Q: What does r²SCAN+rVV10 give for BiNiO2F [P4mm]?
A: The cell volume per atom is 12.9 Å^3/atom.

Q: What does r²SCAN+rVV10 give for ZrSi2S6 [P21/c]?
A: The calculated density is 2.70 g cm⁻³, the energy relative to competing phases is 15 meV per atom and the cohesive energy of the solid is 4.87 eV per atom.